Calculated properties

[HISS] Ga2NTi3 in P4_132: average DOS within approximately ±0.4 eV of the Fermi level = 0.418 states/eV per atom
[r2SCAN+SOC] MgY2Ag in P4/mmm, (110) surface, 7.8 Å film: theoretical E_g = 0.00 eV
[hybrid DFT (HSE06)] ZrRhIn in Amm2: theoretical E_g = 0.00 eV
[r2SCAN+D3(BJ)-ATM] Cl4CsCu2Tl(100) slab in I222, 18.4 Å thick film: EA = 2.55 eV
[rMS-RPBEl] BLaNPt(100) slab in P4/nmm, 9.5 Å thick film: work function = 2.86 eV
[HISS] HfRhSi, (100)-oriented slab, ca. 13 Å thick, outermost hafnium exchanged for zirconium: average DOS within approximately ±0.2 eV of the Fermi level = 0.333 states/eV per atom
[DFT (PBEsol)] PdPtRhSn in Pmmm, neutral Pt on the Rh site, 32-atom host supercell: average DOS within approximately ±0.4 eV of the Fermi level = 0.728 states/eV per atom
[hybrid DFT (HSE06)] Ag2Al4CuIr(11-20) slab in P3m1, 8.4 Å thick film: theoretical E_g = 0.00 eV
[vdW-DF2] MgLaIrSi2 in I-4m2, (100) surface, 8.2 Å film: average DOS within approximately ±0.2 eV of the Fermi level = 0.651 states/eV per atom
[PET-OMAD-S (machine-learned potential)] Br4InK3 in I4/mmm: mean atomic volume = 34.8 Å³ per atom
[hybrid DFT (HSE06)] IrGe4 in P3121, Pt substituting for Ge (site 2 of 3), 1 in 24: average DOS within approximately ±0.4 eV of the Fermi level = 0.203 states/eV per atom
[DFT (PBEsol)] Na2B2Se7 in P-1, Sr substituting for Na, 1 in 8: substitutional energy = -1.25 eV
[DFT (r2SCAN)] CaZrO3 in R-3, Cl substituting for O, 1 in 18: lattice parameter along the a axis = 5.606 angstrom, c-axis length = 15.60 angstrom, mean dopant–neighbour distance over the 4 closest atoms = 2.676 angstrom, ΔV/V (per-atom volumes) = 3.748 %
[DFT (r2SCAN)] B2Nb2Ru in P4/mnc: average DOS within approximately ±0.4 eV of the Fermi level = 0.528 states/eV per atom
[DFT (r2SCAN)] CoPd3 in I4/mmm, Ni substitutional on Pd (site 2 of 2), site fraction 1/24: average DOS within approximately ±0.4 eV of the Fermi level = 0.929 states/eV per atom, degree of spin polarisation around E_F = -52.59 %, total magnetization of the cell = 24.58 μB, largest atomic spin magnetic moment = 2.348 μB
[DFT (PBEsol)] Ac4Cl5Co in Immm: average DOS within approximately ±0.2 eV of the Fermi level = 0.404 states/eV per atom